First-principles data

formula, system, functional, remark, ¹¹⁵In C_Q [MHz]
"InGaZnO4 (amorphous, low density, 4.75 g/cm³)", "In atom (bonded to 6 O at 2.11 to 2.61 Å), pristine structure from quench run 8", r2SCAN with semicore states, "such values missed their lab check, which had only other elements; a learned potential made the glass", 306